Calculated properties

Q: What does HISS give for NbTaBa3O8 [R3m] (remark: doubtful: it includes the strain energy of another functional's geometry)?
A: The enthalpy of mixing ΔH_mix from the R-3m end members Ba3Nb2O8 and Ba3Ta2O8 is 0.049 meV per atom.